Calculated properties

When Cl1 Cs1 K1 O2 in Cm is calculated with r2SCAN meta-GGA, the a is 7.455 Å, the lattice constant b is 4.780 Å, the unit-cell edge length c is 7.951 Å, the crystallographic density D_x is 2.925 g/cm³, the mean distance to the closest neighbouring atom is 2.337 Å and the mean separation ⟨d⟩ between potassium and its 7 closest neighbors is 2.967 Å.
When Al1 Ga2 Ir3 in P4/mmm (+1.5% equibiaxial strain in (001)) is calculated with r2SCAN meta-GGA, the a is 3.059 Å, the unit-cell edge length c is 8.918 Å, the crystallographic density D_x is 14.78 g/cm³, the mean distance to the closest neighbouring atom is 2.622 Å, the smallest first-neighbour distance of iridium is 2.616 Å and the longest Ir–neighbour distance in the first coordination sphere is 2.630 Å.
When As1 Cl2 F1 in Cm (under 6 GPa) is calculated with rVV10, the a is 5.625 Å, the lattice constant b is 9.736 Å, the unit-cell edge length c is 3.810 Å, the crystallographic density D_x is 3.488 g/cm³, the mean distance to the closest neighbouring atom is 2.056 Å and the smallest first-neighbour distance of chlorine is 2.280 Å.
When TiVGe in I4/mmm is calculated with r2SCAN meta-GGA, the a is 3.594 Å, the unit-cell edge length c is 13.91 Å, the crystallographic density D_x is 6.338 g/cm³, the mean distance to the closest neighbouring atom is 2.581 Å, the smallest first-neighbour distance of germanium is 2.602 Å and the longest Ge–neighbour distance in the first coordination sphere is 2.633 Å.
When Al1 Sn1 Te3 in P3̄1m is calculated with r²SCAN+rVV10, the a is 7.135 Å, the unit-cell edge length c is 7.319 Å, the crystallographic density D_x is 5.440 g/cm³, the mean distance to the closest neighbouring atom is 2.773 Å, the smallest first-neighbour distance of tellurium is 2.762 Å and the longest Te–neighbour distance in the first coordination sphere is 2.847 Å.
When Hg1 K1 Rb1 Te1 in I4̄m2 is calculated with r2SCAN meta-GGA, the a is 5.987 Å, the unit-cell edge length c is 8.469 Å, the crystallographic density D_x is 4.953 g/cm³, the mean distance to the closest neighbouring atom is 3.667 Å and the mean separation ⟨d⟩ between tellurium and its 8 closest neighbors is 3.667 Å.
When HgP2 in Pna21 (+1.5% uniaxial strain along [001]) is calculated with r2SCAN meta-GGA, the a is 9.834 Å, the lattice constant b is 5.415 Å, the unit-cell edge length c is 5.229 Å, the crystallographic density D_x is 6.263 g/cm³, the mean distance to the closest neighbouring atom is 2.289 Å and the smallest first-neighbour distance of phosphorus is 2.179 Å.
We ran r²SCAN+D3(BJ) on LaPtI in P-3m1 and found that its a is 4.389 Å, its unit-cell edge length c is 11.66 Å, its crystallographic density D_x is 7.866 g/cm³, its mean distance to the closest neighbouring atom is 2.993 Å and its mean separation ⟨d⟩ between iodine and its 3 closest neighbors is 3.325 Å.
We ran HSE06+D3 on HfSeH2 in R-3m (-3% biaxial strain in the (0001) plane) and found that its a is 3.352 Å, its unit-cell edge length c is 29.66 Å, its crystallographic density D_x is 8.957 g/cm³, its mean distance to the closest neighbouring atom is 2.146 Å, its smallest first-neighbour distance of selenium is 2.611 Å and its longest Se–neighbour distance in the first coordination sphere is 2.824 Å.
When ordered AlAs₀.₆Sb₀.₄ in Imm2 (+1% equibiaxial strain in (001)) is calculated with r2SCAN meta-GGA, the a is 4.199 Å, the lattice constant b is 21.05 Å, the unit-cell edge length c is 5.799 Å, the crystallographic density D_x is 3.909 g/cm³, the mean distance to the closest neighbouring atom is 2.506 Å and the smallest first-neighbour distance of aluminum is 2.471 Å.
When Al3 As1 P2 in Pmn2₁ is calculated with r2SCAN meta-GGA, the a is 3.918 Å, the lattice constant b is 11.76 Å, the unit-cell edge length c is 5.531 Å, the crystallographic density D_x is 2.838 g/cm³ and the mean distance to the closest neighbouring atom is 2.381 Å.
We ran r2SCAN meta-GGA on Pb1 Si1 Sn1 Sr2 in Pm (-1.2% equibiaxial strain in (010)) and found that its a is 4.124 Å, its lattice constant b is 4.779 Å, its unit-cell edge length c is 8.054 Å, its crystallographic density D_x is 5.723 g/cm³, its mean distance to the closest neighbouring atom is 2.951 Å and its smallest first-neighbour distance of lead is 2.678 Å.
We ran r2SCAN meta-GGA on Hf1 O4 Zn2 in Imma and found that its a is 5.985 Å, its lattice constant b is 6.277 Å, its unit-cell edge length c is 8.744 Å, its crystallographic density D_x is 7.546 g/cm³ and its mean distance to the closest neighbouring atom is 2.023 Å.
When La3 Lu1 O6 in P3m1 (under 20 GPa) is calculated with HSE06 hybrid DFT, the a is 3.761 Å, the unit-cell edge length c is 11.12 Å, the crystallographic density D_x is 8.383 g/cm³, the mean distance to the closest neighbouring atom is 2.280 Å, the smallest first-neighbour distance of lutetium is 2.097 Å and the longest Lu–neighbour distance in the first coordination sphere is 2.210 Å.
When MgGeP2 (sphalerite, F-43m) is measured, the density is 2.92 g/cm³ (298 K, X-ray). We ran r2SCAN meta-GGA on chalcopyrite MgGeP₂ and found that its a is 5.765 Å, its unit-cell edge length c is 10.62 Å, its crystallographic density D_x is 2.991 g/cm³ and its mean distance to the closest neighbouring atom is 2.384 Å.
We ran r2SCAN meta-GGA on MgPbSn2Te4 in P2/m and found that its a is 7.718 Å, its lattice constant b is 4.478 Å, its unit-cell edge length c is 7.771 Å, its crystallographic density D_x is 6.419 g/cm³, its mean distance to the closest neighbouring atom is 3.114 Å and its β (conventional cell) is 109.4 deg.